DFT results

Compound; Space group; Case; Theory; Theoretical band-gap energy [eV]
Pd₂LaMgGe₂; P3̄m1; (101̄0) slab, film 3.7 angstroms in thickness; GGA-PBEsol; 0.00
CuY₂As₂; P6₃/mmc; (112̄0) slab, film 6.1 angstroms in thickness; r²SCAN; 0.00